Simulation summary

rev-vdW-DF2 run on PdTi₂S₆ [P1̄] (remark: doubtful: the gap is so narrow that the bands may be inverted) finished: electron effective mass m* = 0.32 m_0